Computed values

Gd4SiS3 in R-3m by r²SCAN -> modulus of elasticity in shear 51 GPa, Young's modulus 126 GPa
rhombohedral O6Sc3V in R-3, No. 148, gap: G0W0, wavelength: 193, period: 100, width: 30, height: 150 by Meep, on r2SCAN+U with the gap of VASP's G0W0@r2SCAN -> wire-grid polarizer extinction ratio at 193 nm 16.0 dB, pass-axis transmittance of the wire grid at 193 nm 18 %
tetragonal Hf4N5Nb (100) in I4/m, No. 87 by r²SCAN -> surface energy γ 2.09 J/m^2
orthorhombic C4PdTh6 in Cmcm, No. 63 by r²SCAN -> volume per atom 21.4 Å³ per atom